DFT results

- amorphous SiO2 with 4.1 OH/nm², (cyclopentadienyl)tris(dimethylamido)hafnium adsorbed on a full inhibitor layer of bis(dimethylamino)dimethylsilane (bound by SiMe2(NMe2)2 + H* → SiC4H12N* + C2H7N; 2.1 per nm²), less one molecule per cell,, lateral cell area: 1.45 nm²: r²SCAN+rVV10 (remark: not checked against measurements; one patch of a glass that a learned potential made; the reference layer relaxed to a lower form; the slab has a lower form) molecular adsorption energy (negative if bound) -0.88 eV